Q: What does PBEsol give for tetragonal Ga₅FeRu₄ [P4/mmm]?
A: The calculated bandgap energy is 0.00 eV.

Q: What does r2SCAN give for rhombohedral Y₄Ba₃O₉ [R3]?
A: The formation energy is -3.52 eV atom⁻¹.

Task: estimate the r2SCAN result for Cr_Bi in tetragonal Bi₂O₂Se [I4/mmm] (1 out of 10) (remark: doubtful: the result may have an error that comes from the set-up or the analysis).
Answer: largest single-site spin moment (m_max) 2.719 Bohr magnetons

Task: estimate the LDA result for the (0 1 0) surface of orthorhombic AlIn₂As₃ [Imm2] (12.6 Å thick film).
Answer: calculated bandgap energy 0.75 eV

Task: estimate the PBEsol result for Fe_V in rhombohedral VTiZr₂N₄ [R3m] (1 out of 4) (remark: doubtful: the cells may differ in a second way, such as a distortion that only some of them made, so their differences needn't come from the stated change).
Answer: mean density of states in a window of roughly ±0.4 eV centred on E_F 0.435 states/eV per atom

Q: What does r2SCAN give for triclinic Cu₂BaSb₂Se₆ [P1̄]?
A: The calculated E_g (direct) is 0.770 eV.

Q: What does HSE06+D3 give for a nanosheet of trigonal GaInSSe [P3m1] (number of layers: 2) (remark: doubtful)?
A: The conduction band minimum below the vacuum level is 4.28 eV.

Q: What does PBEsol give for CoPTe [Pmn21]?
A: The Debye temperature from elastic constants is 452.7 K.